According to LDA, Cs3ClBr2 (P-6m2, hexagonal) (remark: without LO-TO splitting) has a highest phonon wavenumber at q = 0 (without LO–TO splitting) of 146 cm^-1.
According to MACE-MPA-0 (machine-learned potential), VIr3 (Pm-3m) (remark: without LO-TO splitting) has a highest phonon wavenumber at q = 0 (without LO–TO splitting) of 184 cm^-1.
At the PET-OMat-S (machine-learned potential) level, ordered In0.5Sc0.5N (R3m, rhombohedral) (remark: without LO-TO splitting) shows a highest phonon wavenumber at q = 0 (without LO–TO splitting) of 619 cm^-1.
At the PET-OMat-S (machine-learned potential) level, ordered Mg0.5Zn0.5Se (R-3m, rhombohedral) (under uniaxial strain of +2% in the [0001] direction, other dimensions fixed) (remark: without LO-TO splitting) shows a highest phonon wavenumber at q = 0 (without LO–TO splitting) of 247 cm^-1.
At the SevenNet-l3i5+D3(BJ) (machine-learned potential) level, Al4TeSe2S (P3m1, trigonal) (remark: without LO-TO splitting) shows a highest phonon wavenumber at q = 0 (without LO–TO splitting) of 516 cm^-1.
According to rVV10, α-SnSe (Pnma) (+2.4% shear strain between [001] and [100]) (remark: without LO-TO splitting) has a highest phonon wavenumber at q = 0 (without LO–TO splitting) of 173 cm^-1.
At the GGA-PBEsol level, Sb5GaN4As2 (P31m, trigonal) (remark: without LO-TO splitting) shows a highest phonon wavenumber at q = 0 (without LO–TO splitting) of 559 cm^-1.
According to SevenNet-0 (machine-learned potential), ScB4N5 (R3m, rhombohedral) (remark: without LO-TO splitting) has a highest phonon wavenumber at q = 0 (without LO–TO splitting) of 1267 cm^-1.
At the GGA-PBEsol level, rutile tin(IV) oxide ((110) biaxial strain, ε = +0.75%) (remark: without LO-TO splitting) shows a highest phonon wavenumber at q = 0 (without LO–TO splitting) of 720 cm^-1. Experiment gives unstrained SnO2 (rutile, P42/mnm) a highest zone-centre phonon of 782 cm⁻¹ (single crystal, B2g, Raman active).
According to MACE-MPA-0 (machine-learned potential), intermetallic MnHg2Pb2 (Fmmm, orthorhombic) (remark: without LO-TO splitting) has a highest phonon wavenumber at q = 0 (without LO–TO splitting) of 173 cm^-1.
At the PET-OMat-S (machine-learned potential) level, Fe4Co3Pt (P4/mmm) (remark: without LO-TO splitting) shows a highest phonon wavenumber at q = 0 (without LO–TO splitting) of 276 cm^-1.
At the SevenNet-l3i5 (machine-learned potential) level, rock-salt zirconium(III) nitride (-0.8% uniaxial strain parallel to [110]) (remark: without LO-TO splitting) shows a highest phonon wavenumber at q = 0 (without LO–TO splitting) of 460 cm^-1.